Simulation summary

We ran r2SCAN on tetragonal Sc₅ZrIn₄ (P4/mmm) and found that its formation energy is -0.44 eV per atom.
When cubic SrMgZn₄ (F-43m) is calculated with r2SCAN, the formation energy is -0.13 eV per atom.
When C2H7BF4N4O (P21/c) is calculated with r2SCAN+rVV10, the formation energy is -1.20 eV per atom.
We ran r2SCAN+rVV10 on triclinic Ag₂CdPdCl₆ (P1) and found that its formation energy is -0.86 eV per atom.
When tetragonal CaIr₂In₇ (I4/mmm) is calculated with r2SCAN, the formation energy is -0.35 eV per atom.
When triclinic C₂₈H₄₀N₂ (P-1) is calculated with r2SCAN+rVV10, the formation energy is -0.10 eV per atom.
We ran r2SCAN+rVV10 on monoclinic Rb₃U₂PuTe₆ (C2/m) and found that its formation energy is -1.32 eV per atom.
We ran r2SCAN on V4Mo2Cr3 (P-3m1) and found that its formation energy is -0.01 eV per atom.
We ran r2SCAN+rVV10 on triclinic RbPuGeSe₄ (P-1) and found that its formation energy is -1.22 eV per atom.
When monoclinic SrAuTeO₆ (C2) is calculated with r2SCAN, the formation energy is -1.27 eV per atom.
When tetragonal Ti₅NbCo₄ (P4/mmm) is calculated with r2SCAN, the formation energy is -0.31 eV per atom.
When hexagonal NaBaCe₂(CO₃)₄F (P6₃/mmc) is calculated with r2SCAN+U, the formation energy is -2.61 eV per atom.
When monoclinic Y₆SbAs₂S₃ (C2/m) is calculated with r2SCAN, the formation energy is -1.96 eV per atom.
We ran r2SCAN on orthorhombic Cr₂GeN (Cmcm) and found that its formation energy is -0.35 eV per atom.
When orthorhombic KCuTeS₃ (Cmcm) is calculated with r2SCAN, the formation energy is -0.45 eV per atom.
When KCrVBr6 (P-31c) is calculated with r2SCAN+U+rVV10, the formation energy is -1.26 eV per atom.
We ran r2SCAN+rVV10 on monoclinic K₂ReI₆ (potassium hexaiodorhenate(IV)) (P2₁/c) and found that its formation energy is -0.80 eV per atom.
We ran r2SCAN on trigonal KTlTeO₃ (P-3) and found that its formation energy is -1.29 eV per atom.
We ran r2SCAN on monoclinic Mg₃In₄Sn₄ (C2/m) and found that its formation energy is -0.03 eV per atom.
When monoclinic KPbPS₄ (P2₁/m) is calculated with r2SCAN+rVV10, the formation energy is -0.82 eV per atom.
We ran r2SCAN+rVV10 on monoclinic K₃AgZr₂Se₆ (C2/m) and found that its formation energy is -1.40 eV per atom.
When monoclinic V₂Mo (C2/m) is calculated with r2SCAN, the formation energy is -0.09 eV per atom.
When tetragonal Y₂MgIr₄Ga₃ (P-4m2) is calculated with r2SCAN, the formation energy is -0.75 eV per atom.
We ran r2SCAN+U on BiCu2F8 (I222) and found that its formation energy is -1.98 eV per atom.
When monoclinic BaAg₂Sn₂ (C2/m) is calculated with r2SCAN, the formation energy is -0.43 eV per atom.
We ran r2SCAN+rVV10 on tetragonal UBi₂ (uranium dibismuthide) (P4/nmm) and found that its formation energy is -0.27 eV per atom. As measured, it has a formation enthalpy of -102 kJ/mol (298 K).
We ran r2SCAN on tetragonal Hf₃Pt₁₂Al (P4/mmm) and found that its formation energy is -1.05 eV per atom.
We ran r2SCAN+U on tetragonal BiCuTeO₆ (P4₂nm) and found that its formation energy is -1.02 eV per atom.
We ran r2SCAN on orthorhombic Ba₆In₂Sn (Immm) and found that its formation energy is -0.46 eV per atom.
When tetragonal HfCoRu₂B (P4/mmm) is calculated with r2SCAN, the formation energy is -0.48 eV per atom.
We ran r2SCAN+U on rhombohedral AgNiF₆ (R-3) and found that its formation energy is -1.49 eV per atom.
When tetragonal AgZn (I4₁/amd) is calculated with r2SCAN, the formation energy is -0.03 eV per atom. As measured, AgZn (β-brass (B2), Pm-3m) has a formation enthalpy of -6.27 kJ/mol (298 K).